DFT results

Within DFT-r2SCAN, SnS-type Si₂STe monolayer, SiS side up and SiTe side down (relaxed from a polar initial structure) (remark: not checked against measurements; another form is lower than the polar one) is found to have a lattice constant along the armchair axis of 4.811 Å, a lattice constant along the zigzag axis of 3.671 Å, a thickness between its outer atomic planes of 2.54 Å, a polar displacement of the metals along the armchair axis of 0.728 Å and an electrostatic potential step (vacuum above minus below) of -0.186 V.